{"compound": "Ti4MnCu3", "space_group": "P4/mmm", "method": "PBEsol+DMFT", "largest local d moment surviving at long times in the paramagnet [μB]": 0.572, "maximum short-time (τ = 0) d-shell moment [μB]": 1.832, "ratio of the quasiparticle effective mass to the band mass": 1.430}
{"compound": "Co4Sn", "space_group": "R-3m", "method": "PBEsol+DMFT", "largest local d moment surviving at long times in the paramagnet [μB]": 1.216, "maximum short-time (τ = 0) d-shell moment [μB]": 1.756, "ratio of the quasiparticle effective mass to the band mass": 2.721}
{"compound": "ScRhSnAl4", "space_group": "P4/mmm", "system": "-1% biaxial strain in the (100) plane", "method": "PBEsol+DMFT", "largest local d moment surviving at long times in the paramagnet [μB]": 0.000, "maximum short-time (τ = 0) d-shell moment [μB]": 1.089, "ratio of the quasiparticle effective mass to the band mass": 1.009}
{"compound": "Fe2B", "space_group": "I4/mcm", "system": "-2.4% biaxial strain in the (001) plane", "method": "PBEsol+DMFT", "largest local d moment surviving at long times in the paramagnet [μB]": 0.734, "maximum short-time (τ = 0) d-shell moment [μB]": 1.877, "ratio of the quasiparticle effective mass to the band mass": 1.894}